Computed values

With DFT-r2SCAN, we obtain for Ru₂Ba₂O₇ (space group Fd3̄m) (remark: doubtful) a ΔHf of -1.72 eV/atom.